{"formula": "F/Al(110) with 26.7 F atoms nm⁻² adsorbed on the originally clean surface", "case": "reaction F(g) → F(surface), 0.90 nm² slab cell", "xc": "rev-vdW-DF2//r2SCAN+rVV10", "remark": "r2SCAN+rVV10 missed its lab check; a rebuilt layer, which a real surface needn't reach", "mean energy change of the reaction on going from zero to this coverage [eV]": -5.87}
{"formula": "restructured a-Al2O3 with F after substituting 2 F for each of 0.9 O atoms per nm²", "case": "reaction O(surface) + F2(g) → 2 F(surface) + 1/2 O2(g), 1.11 nm² slab cell", "xc": "rev-vdW-DF2//r2SCAN+rVV10", "remark": "not checked against measurements; one patch of a glass that a learned potential made", "mean energy change of the reaction on going from zero to this coverage [eV]": -4.36}
{"formula": "S-exchanged, initially bare w-ZnO(10-10) (3.0 O nm⁻² replaced)", "case": "reaction O(surface) + 1/2 S2(g) → S(surface) + 1/2 O2(g), 1.34 nm² slab cell", "xc": "HSE06//r2SCAN+rVV10", "remark": "not checked against measurements", "mean energy change of the reaction on going from zero to this coverage [eV]": 0.46}
{"formula": "initially pristine (10-10) surface of β-Si3N4 in which 0.8 nitrogen atoms per nm² have each been exchanged for 3 Cl", "case": "reaction N(surface) + 3 HCl(g) → 3 Cl(surface) + NH3(g), 1.32 nm² slab cell", "xc": "r2SCAN+rVV10", "remark": "not checked against measurements; a rebuilt layer, which a real surface needn't reach", "mean energy change of the reaction on going from zero to this coverage [eV]": -7.26}